First-principles data

Calculations on the band of the antisymmetric Si-N stretch of NH bonded to two Si (one mode per cell) at the reacting site after the step N-H* + Hf(NMe2)4 → N-Hf(NMe2)3* + HNMe2 on β-Si₃N₄(0001) with 6.0 NH₂/nm² and 6.0 NH/nm² (simulation cell of 1.5 nm²) with r2SCAN+rVV10 (remark: the product may have lower forms) yield a d_avg of the bonds involved in the stretching mode of 1.708 angstrom, a longitudinal Cartesian force constant between the bonded atoms of 20.6 eV/Å² and a share of the assigned vibration in the band of 54 %.
With rev-vdW-DF2, we obtain for the band of the Al-O stretch of O bonded to Al, Ga and In (mixed with the In-O stretch of O bonded to Al, Ga and In; one mode per cell) at the reacting site after the step O-AlMe(OiPr)* + H2O → O-Al(OH)(OiPr)* + CH4 (earlier: AlMe2(OiPr) monomer binds at O-H and loses Me as CH4) on amorphous InGaZnO₄ surface model (OH coverage = 6.9 nm⁻²) (simulation cell of 1.2 nm²) (remark: one small patch, and a learned potential made the glass; the product may have lower forms) a d_avg of the bonds involved in the stretching mode of 1.790 angstrom.
With rev-vdW-DF2, we obtain for the band of the antisymmetric N-H stretch of NH2 bonded to Hf (one mode per cell) at the reacting site after the step O-HfI3* + NH3 → O-HfI2(NH2)* + HI (earlier: HfI4 binds at O-H and loses I as HI) on low-cristobalite SiO₂(101) (single-silanol coverage: 4.9 nm⁻²) (simulation cell of 1.6 nm²) (remark: the product may have lower forms) a d_avg of the bonds involved in the stretching mode of 1.024 angstrom.
With r2SCAN+rVV10, we obtain for the band of the Si-O stretch of O bonded to Mo and Si (mixed with the Mo-O stretch of O bonded to Mo and Si; motion of the slab's own bonds; one mode per cell) at the reacting site after the step O-H* + MoO2Cl2 → O-MoO2Cl* + HCl on Si(111) slab bearing a single chemisorbed OH on every top-layer atom (simulation cell of 1.2 nm²) (remark: an idealized termination; the product may have lower forms) a d_avg of the bonds involved in the stretching mode of 1.699 angstrom, a longitudinal Cartesian force constant between the bonded atoms of 14.3 eV/Å² and a share of the assigned vibration in the band of 46 %.
Calculations on the band of the Ti-Cl stretch of Cl bonded to Mo and Ti (one mode per cell) at the reacting site after the step TiCl2* → TiCl* + Cl* (earlier: TiCl4 dissociates at its bond to Cl, then the fragment gives Cl to the face) on bare (110)-oriented Mo (simulation cell of 1.1 nm²) with rev-vdW-DF2 (remark: the product may have lower forms) yield a d_avg of the bonds involved in the stretching mode of 2.336 angstrom.
With PBEsol, we obtain for the band of the symmetric Al-Mo stretch of Mo bonded to four Al and four Cl (mixed with the motion of the slab's own bonds; Al-Cl stretch of Cl bonded to Al and Mo; one mode per cell) at the reacting site before the step MoCl4* → MoCl3* + Cl* (earlier: MoCl5 dissociates at its bond to Cl) on bare Al(111) (1.1 nm² cell) a d_avg of the bonds involved in the stretching mode of 2.567 angstrom.
Calculations on the band of the antisymmetric Hf-O stretch of O bonded to two Hf and Mo (mixed with the skeletal bend at Mo bonded to Cl and five O; skeletal bend at Hf bonded to seven O; one mode per cell) at the reacting site before the step O-H* + O-MoO2Cl* → (O)2MoO2* + HCl (earlier: MoO2Cl2 binds at O-H and loses Cl as HCl) on hydroxylated (001) surface of monoclinic HfO₂ with 7.6 bridging OH groups per nm² (simulation cell of 1.1 nm²) with PBEsol yield a d_avg of the bonds involved in the stretching mode of 2.047 angstrom.
With r2SCAN+rVV10, we obtain for the band of the N-H stretch of weakly hydrogen-bonded NH bonded to three Ga (one mode per cell) at the reacting site after the step N-H* + SiMe3(NMe2) → N-SiMe3* + HNMe2 on GaN(10-10) slab with a single H adsorbed on every top-layer N and a single NH₂ on every top-layer Ga (simulation cell of 1.0 nm²) (remark: the product may have lower forms) a d_avg of the bonds involved in the stretching mode of 1.023 angstrom, a longitudinal Cartesian force constant between the bonded atoms of 38.8 eV/Å² and a dHB(H···N) of 2.54 angstrom.
With rev-vdW-DF2, we obtain for the band of the C-H stretch of CH3 bonded to N (the highest in wavenumber of 3 such; 3 modes per cell) at the reacting site after the step O-H* + Hf(NMe2)4 → O-Hf(NMe2)3* + HNMe2 on MgO(111) hydroxylated to 13.1 bridging OH per nm² (simulation cell of 0.9 nm²) (remark: the product may have lower forms) a d_avg of the bonds involved in the stretching mode of 1.102 angstrom.
With rev-vdW-DF2, we obtain for the band of the C-H stretch of CH3 bonded to Si (2 modes per cell) at the reacting site after the step SiMe3Cl → SiMe3* + Cl* on clean TiN(100) (simulation cell of 1.2 nm²) (remark: the product may have lower forms) a d_avg of the bonds involved in the stretching mode of 1.106 angstrom.
With r2SCAN+rVV10, we obtain for the band of the Hf-N stretch of N bonded to two C and Hf (mixed with the rock of CH3 bonded to N; one mode per cell) at the reacting site after the step Hf(NMe2)4 → Hf(NMe2)3* + NMe2* on bare (111)-oriented Ir (simulation cell of 1.0 nm²) (remark: the product may have lower forms) a d_avg of the bonds involved in the stretching mode of 2.050 angstrom, a longitudinal Cartesian force constant between the bonded atoms of 15.8 eV/Å² and a share of the assigned vibration in the band of 39 %.
Calculations on the band of the symmetric W-O stretch of O bonded to Mo and two W (mixed with the Mo-O stretch of O bonded to Mo and two W; one mode per cell) at the reacting site before the step MoO2Cl* → MoO2* + Cl* (earlier: MoO2Cl2 dissociates at its bond to Cl) on bare (110)-oriented W (simulation cell of 1.1 nm²) with r2SCAN+rVV10 (remark: other bonds also changed, which the equation doesn't show) yield a d_avg of the bonds involved in the stretching mode of 2.073 angstrom, a longitudinal Cartesian force constant between the bonded atoms of 7.1 eV/Å² and a share of the assigned vibration in the band of 69 %.
Calculations on the band of the W-F stretch of F bonded to Ru and W (mixed with the skeletal bend at W bonded to five F and three Ru; the lower in wavenumber of 2 such; one mode per cell) at the reacting site before the step WF5* → WF4* + F* (earlier: WF6 dissociates at its bond to F) on bare (0001)-oriented Ru (simulation cell of 1.0 nm²) with r2SCAN+rVV10 yield a d_avg of the bonds involved in the stretching mode of 2.023 angstrom, a longitudinal Cartesian force constant between the bonded atoms of 7.6 eV/Å² and a share of the assigned vibration in the band of 30 %.
With PBEsol, we obtain for the band of the O-H stretch of weakly hydrogen-bonded OH bonded to two Al (the lower in wavenumber of 2 such; one mode per cell) at the reacting site before the step O-SiMe3* + Al2Me6 → O-Al2Me5* + SiMe4 (earlier: SiMe3(NMe2) binds at O-H and loses NMe2 as HNMe2) on hydroxylated α-Al₂O₃(0001) surface with 15.3 bridging OH groups per nm² (simulation cell of 1.4 nm²) a d_avg of the bonds involved in the stretching mode of 0.969 angstrom.
With r2SCAN+rVV10, we obtain for the band of the Ge-H stretch of GeH bonded to three Si (one mode per cell) at the reacting site before the step O-H* + HfCl4 → O-HfCl3* + HCl on Si₀.₅Ge₀.₅(100) decorated with OH on each dimer's Si atom and H on its Ge atom, zigzag along the row (simulation cell of 1.2 nm²) (remark: one random arrangement of the alloy) a d_avg of the bonds involved in the stretching mode of 1.544 angstrom and a longitudinal Cartesian force constant between the bonded atoms of 14.6 eV/Å².
Calculations on the band of the Sn-O stretch of O bonded to Hf and two Sn (mixed with the skeletal bend at Hf bonded to three Cl and three O; skeletal bend at Sn bonded to six O; one mode per cell) at the reacting site after the step HfCl4 → HfCl3* + Cl* on clean (110) facet of rutile SnO₂ (simulation cell of 1.3 nm²) with PBEsol (remark: the product may have lower forms) yield a d_avg of the bonds involved in the stretching mode of 2.132 angstrom.